* Li$_3$Cu$_4$CrO$_8$ (#12): r²SCAN+U net magnetic moment 0.00 μB/atom
* BaCuBSe$_3$ (#12): r²SCAN+rVV10 energy above hull 83 meV/atom, cohesive energy 4.35 eV/atom, density 5.13 g/cm³
* Rb4CeTb3S8 (R-3m): r²SCAN+rVV10 (remark: 4f levels left out) calculated band gap 0.66 eV
* SrCaO2 (I41/amd): r²SCAN hole mass (in the ab plane) 1.1 m_e, hole mass (along c) 4.3 m_e
* CrBON (Pmc21): r²SCAN shifted to the HSE06 gap refractive index at 589 nm (along a) 3.24, refractive index at 589 nm (along b) 2.79, refractive index at 589 nm (along c) 3.24
* Ba5Cu2S6 (Pbam): r²SCAN+rVV10 hole mass (along c) 1.7 m_e, hole mass (along a) 2.4 m_e, hole mass (along b) 5.2 m_e
* C$_{15}$H$_{17}$N$_3$O$_5$ (#4): r²SCAN+rVV10 nearest neighbours (C–H) 1.08 Å, nearest neighbours (N–N) 1.13 Å, nearest neighbours (C–O) 1.21 Å, nearest neighbours (C–C) 1.39 Å
* Gd(SO$_4$)Cl (#14): HSE06 calculated least direct gap 6.12 eV